Computed values

According to DFT (r2SCAN), lead on the antimony site (Pb_Sb) in orthorhombic Pd5Cu2Sb (Fmmm) (1 out of 4) has an electronic DOS in a window of about ±0.4 eV centered on the Fermi energy of 0.468 states/eV per atom. According to DFT (LDA), tetragonal Sr2Pt4Zn3Al (P-4m2) has an electronic DOS in a window of about ±0.4 eV centered on the Fermi energy of 0.331 states/eV per atom.